First-principles data

amorphous zirconium lanthanum aluminum oxide (Zr₀.₄₁La₀.₃₂Al₀.₂₇O₁.₇₀₅) was studied in r2SCAN with HSE06's shift (remark: a learned potential made the glass), where its calculated Tauc gap equals 5.39 eV and its refractive index at 633 nm equals 2.036.

a-(Hf0.8Ti0.2)O2 was studied in r2SCAN with HSE06's shift (remark: a learned potential made the glass), where its calculated Tauc gap equals 4.37 eV and its refractive index at 633 nm equals 2.154.

Within r2SCAN with HSE06's shift, a-(Ti0.78Si0.22)O2 (remark: a learned potential made the glass) is found to have a calculated Tauc gap of 4.11 eV and a refractive index at 633 nm of 2.189.

Within r2SCAN with HSE06's shift, amorphous gallium-germanium-tellurium-selenium (28 at.% Ga, 22 at.% Ge, 15 at.% Te and 35 at.% Se) (remark: a learned potential made the glass; this method failed a lab check: Tauc gap, between like materials) is found to have a calculated Tauc gap of 0.972 eV.

Within r2SCAN with HSE06's shift, a-Zr28.8La5.5O65.8 (remark: a learned potential made the glass) is found to have a calculated Tauc gap of 5.19 eV and a refractive index at 633 nm of 2.162.

Within r2SCAN with HSE06's shift, a-La25.6Si12O62.4 (remark: a learned potential made the glass) is found to have a calculated Tauc gap of 5.62 eV and a refractive index at 633 nm of 1.914.

Within r2SCAN with HSE06's shift, a-Al37.2Ti2.4O60.5 (remark: a learned potential made the glass) is found to have a calculated Tauc gap of 4.15 eV and a refractive index at 633 nm of 1.725.

a-Al16.6Si12.9Ti4.8Ba2.6O63 was studied in r2SCAN with HSE06's shift (remark: a learned potential made the glass), where its calculated Tauc gap equals 4.60 eV and its refractive index at 633 nm equals 1.671.

Within r2SCAN with HSE06's shift, amorphous tin-germanium-sulfur (14 at.% Sn, 32 at.% Ge and 54 at.% S) (remark: a learned potential made the glass; this method failed a lab check: Tauc gap, between like materials) is found to have a calculated Tauc gap of 1.41 eV.

Within r2SCAN with HSE06's shift, amorphous Hf56Sc44 oxide (remark: a learned potential made the glass) is found to have a calculated Tauc gap of 5.35 eV and a refractive index at 633 nm of 2.098.

Within r2SCAN with HSE06's shift, a-Hf16.7Zr10.5Ba9.1O63.6 (remark: a learned potential made the glass) is found to have a calculated Tauc gap of 5.38 eV and a refractive index at 633 nm of 1.980.

Within r2SCAN with HSE06's shift, a-Sn23.2Ga4.9W4.6O67.4 (remark: a learned potential made the glass) is found to have a calculated Tauc gap of 3.09 eV and a refractive index at 633 nm of 2.017.